intermediate state of parallel-stacked bilayer GaS midway between the AbbA BccB and AbbA CaaC configurations, vertical pressure Pz = 8 GPa, site labels in bottom-up order, uppercase anions; LDA (remark: not checked against measurements); energy (enthalpy) relative to AbbA BccB stacking: 76.33 meV per unit cell; interlayer separation measured between the facing planes of atoms: 2.546 angstrom
intermediate state of parallel-stacked bilayer GaSe midway between the AbbA BccB and AbbA CaaC configurations, vertical pressure Pz = 8 GPa, site labels in bottom-up order, uppercase anions; optB86b-vdW (remark: not checked against measurements; sensitive to the choice of valence shells); energy (enthalpy) relative to AbbA BccB stacking: 84.74 meV per unit cell; interlayer separation measured between the facing planes of atoms: 2.658 angstrom